First-principles data

| crystal | space group | method | remark | result |
|---|---|---|---|---|
| VCoSi | F-43m, no. 216 | DFT (PBEsol) | without LO-TO splitting | top zone-centre optical mode 374 cm^-1 |
| In₃Ga₂AlN₆ | P3m1, no. 156 | hybrid DFT (HSE06) | - | theoretical energy gap 1.21 eV |